Pb3Sn2Se4S (space group Cm)
functional: r2SCAN
average bond length from S to its 6 closest atoms: 3.000 angstrom
average bond length from Se to its 6 closest atoms: 3.069 angstrom

Na3Y3Se5S (space group Cm)
functional: r2SCAN
average bond length from S to its 6 closest atoms: 2.888 angstrom
average bond length from Se to its 6 closest atoms: 2.940 angstrom